DFT results

aqueous [Ti(C4H3O5)(OH)3]²⁻, octahedral, singlet, ligand bound by 1 alcohol O and 2 carboxyl O; ligand, in any protonation state: L-malate; ωB97M-V/SMD//B3LYP-D4 with 12 explicit outer waters; sum of IAO charges on the outer-shell water molecules -0.52 e
aqueous [Pb(C2HO4)(H2O)2]⁺ ion, seesaw, singlet, ligand bound by 2 carboxyl O, protonated at carboxyl O; ligand, in any protonation state: oxalate; ωB97M-V/SMD//B3LYP-D4 with 12 explicit outer waters; sum of IAO charges on the outer-shell water molecules 0.22 e